MgZnCl4 (No. 65) by RPBE => directionally averaged hole effective mass (harmonic mean) 1.820 m_e
Hf3TiB4 (No. 65), on the lattice of Hf3TiC4 by GGA-PBEsol => average distance from each atom to its closest neighbor 2.233 Å, avg. NN distance at the B site (6 neighbors) 2.271 Å
LiInOTe (No. 25), -0.8% biaxial strain in the (001) plane by GGA-PBE => N(E) within ~0.2 eV of E_F 0.227 states/eV per atom, mean carrier speed at the Fermi energy 4.840 10⁵ m/s
AgFe6VO12 (No. 2) by r²SCAN => total magnetic moment per atom 0.00 μB/atom
RhCuAl4 (No. 123) by SCAN => N(E) within ~0.2 eV of E_F 0.450 states/eV per atom
Li2SrTa2S7 (No. 139), at 8 GPa by GGA-PBE => relative change in volume ΔV/V_0 -13.33 %
PtIrSi2 (Pmn21), -1% biaxial strain in the (001) plane by GGA-PBEsol => N(E) within ~0.2 eV of E_F 0.132 states/eV per atom, strain energy per atom 3.629 meV atom⁻¹, average in-plane stress (tensile positive) -3.969 GPa
La2Y2Sc2O9 (No. 156) by GGA-PBE => mean atomic volume 13.9 Å^3/atom
InAlPAs (No. 160), +2% biaxial strain in the (0001) plane by GFN1-xTB (tight binding) => mean atomic volume 24.2 Å^3/atom
Al2GaN3 (I4/mmm) by WC => directionally averaged hole effective mass (harmonic mean) 0.695 m_e
KVOSe (No. 25) by GGA-PBEsol => volumetric mass density 3.456 g/cm³, average distance from each atom to its closest neighbor 2.200 Å, lattice parameter a 3.411 Å, lattice constant b 4.449 Å, c 5.858 Å, avg. NN distance at the K site (4 neighbors) 2.915 Å
Pb2ZrNbO6 (No. 99) by GGA-PBEsol => mean atomic volume 13.9 Å^3/atom